Simulation summary

Crystal	System	Theory	Remark	Result
cubic diamond (carbon)	interstitial zinc, defect charge -1, spin magnetic moment 1 μB	r2SCAN	-	separation between zinc and its 4th closest neighboring carbon atom 1.80 Å; bond-stretching force constant k between Zn and its 4th closest C atom 22.1 eV/Å²; separation between zinc and its 5th closest neighboring carbon atom 1.90 Å; bond-stretching force constant k between Zn and its 5th closest C atom 11.3 eV/Å²
gas-phase dissociation GeCl3(dmae) → GeCl3 + dmae	dmae: 2-dimethylaminoethoxo	r2SCAN-D4//ωB97X-D3(BJ)	not checked against measurements	BDE at 0 K 3.32 eV